HSE06 hybrid DFT run on Rh8Co in I4/mmm, #139, (001) slab, slab thickness = 3.7 Å (remark: not the ground state) finished: total magnetic moment per atom = 1.58 μB per atom
r2SCAN meta-GGA run on Sc2Co3Si in P6_3/mmc, #194, (10-10) slab, slab thickness = 4.3 Å finished: total magnetic moment per atom = 0.47 μB per atom